Calculated properties

Calculations on BiIrS (Pca2$_{1}$, orthorhombic) with DFT-PBEsol yield a bulk elastic modulus of 147 GPa.